Simulation summary

Compound & Space group & Theory & Lowest optical phonon frequency at Γ (imaginary shown as negative) [cm-1] \\
\hline
LaScSi & I4/mmm & GGA-PBEsol & 77.41 \\